DFT results

Calculations on Ti at the Mo position neighboring an interstitial H atom in molybdenite (molybdenum disulfide) (space group P63/mmc, No. 194) with HSE06 yield a binding energy (positive if they attract) (Ti_Mo(-1) + H_i(+1) → Ti_Mo–H_i(0)) of 0.71 eV and a binding energy (positive if they attract) (Ti_Mo(-2) + H_i(+1) → Ti_Mo–H_i(-1)) of 1.14 eV.

Calculations on Te vacancy in CuGaTeSe (space group Cc) (in the growth that favours it most) with r2SCAN+rVV10 with HSE06 band edges (remark: further charges may be stable) yield a formation energy with Fermi level at valence band top (charge +2) of 2.10 eV, a formation energy with Fermi level at valence band top (charge +1) of 2.84 eV, a formation energy with Fermi level at valence band top (charge 0) of 2.15 eV, a formation energy with Fermi level at valence band top (charge -1) of 3.10 eV, a formation energy with Fermi level at valence band top (charge -2) of 3.92 eV and a formation energy with Fermi level at valence band top (charge -3) of 5.73 eV.

With r²SCAN, we obtain for the (0001) surface of Al1 C2 Ta2 Ti1 (space group P63/mmc, No. 194) (outermost layer Al, subsurface Ta and, on the other side, outermost layer Ta, subsurface C) a mean surface energy of 2.62 J/m² and a mean tensile surface stress averaged over directions of 1.2 N/m.

Calculations on Se vacancy in Cu6TaNbSe8 (space group F-43m) (site 16e at 0.62 0.62 0.62) with r2SCAN with HSE06 band edges yield an emission width at 300 K (electron capture at charge +1) of 0.33 eV.

Calculations on the (010) surface of Co1 O6 Ru1 Y2 (space group P21/c, No. 14) (outermost layer 2 O, subsurface Y) with r2SCAN+U yield a moment within spheres of topmost atoms (Co) of 2.45 μB and a moment within spheres of topmost atoms (Ru) of 1.04 μB.

Calculations on the (101) surface of In1 Pt5 Sc4 (space group P4/mmm, No. 123) (outermost layer half a layer of PtIn, subsurface ScPt) with r²SCAN yield a tensile surface stress averaged over directions of 0.9 N/m.

With HSE06, we obtain for a B monovacancy in stillwellite-type barium borophosphate (remark: further charges may be stable) a transition level above valence band (-2/-3) of 2.88 eV and a transition level below conduction band (-2/-3) of 4.65 eV.

When ZnTe (cubic, F-43m) is measured, the electron affinity is 3.5 eV. With r2SCAN+rVV10, we obtain for the (10-11) surface of zinc telluride (ZnTe) (space group P6422, No. 181) (outermost layer half a layer of Zn, subsurface Zn and Te, from the bulk band edges) an electron affinity of 4.13 eV.

With r²SCAN, we obtain for the (101) surface of ThCr2Si2-type LaIr2Si2 (outermost layer Si, subsurface Ir) a tensile surface stress averaged over directions of 1.4 N/m.

With r2SCAN with HSE06 band edges, we obtain for N at the O position in Cd1 Ge1 O5 Pt1 (space group C2/c, No. 15) (8f position, fractional coordinates 0.11, 0.21, 0.62, with the compound's decomposition products as reservoirs) (remark: further charges may be stable) a formation energy with Fermi level at valence band top (charge -1) of 5.03 eV.

With r²SCAN, we obtain for substitutional Ag neighboring an interstitial H atom in silicon (Si) a binding energy (positive if they attract) (Ag_Si(0) + H_i(+1) → Ag_Si–H_i(+1)) of 0.93 eV, a binding energy (positive if they attract) (Ag_Si(-1) + H_i(+1) → Ag_Si–H_i(0)) of 1.42 eV and a binding energy (positive if they attract) (Ag_Si(0) + H_i(-1) → Ag_Si–H_i(-1)) of 1.44 eV.

With HSE06, we obtain for F on Se's site in La4N2Se3 (space group C2/c) (site 4e at 0 0.4 0.25) a transition level above valence band (+1/0) of 2.35 eV and a transition level below conduction band (+1/0) of 0.04 eV.

With r²SCAN, we obtain for the (110) surface of Cu2 O5 Sc2 (space group Pna21, No. 33) (outermost layer CuO, subsurface half a layer of Sc2O2 and ScO3) a moment within spheres of topmost atoms (Cu) of 0.62 μB.

With r²SCAN, we obtain for dilute O at the N position in Cr3 N1 Pd1 (space group P-4m2, No. 115) a heat of solution at saturation of 0.49 eV and a change of volume of 3.0 Å³ per solute atom.

With r2SCAN+rVV10 with HSE06 band edges, we obtain for F at the Te position in ordered Sr0.25Ca0.75Te (space group Cmmm, No. 65) (4h position, fractional coordinates 0.26, 0, 0.5, optimal growth conditions for forming this defect) a formation energy with Fermi level in mid gap of 0.35 eV.

Calculations on the (001) surface of Ba2GeTe2S2 (space group P21/m) (ending in Ba over Te and 2 S) with r2SCAN+rVV10 yield a tensile surface stress averaged over directions of 0.2 N/m.